DFT results

## beta-silver iodide (P63mc, No. 186)
HSEsol results
calculated Eg (direct): 2.38 eV
mass per unit volume: 5.70 g cm⁻³
experiment: band gap = 2.8 eV (wurtzite, 300 K), density = 5.67 g/cm³ (β, wurtzite)

## Cs3Co4O8 (P1)
r2SCAN+U results
calculated Eg (direct): 1.26 eV

## F2 Hg3 S2 (I213, No. 199)
HSE results
calculated Eg (direct): 3.39 eV

## rubidium tetrafluoroborate (RbBF4) (I-4, No. 82)
r²SCAN results
calculated Eg (direct): 9.09 eV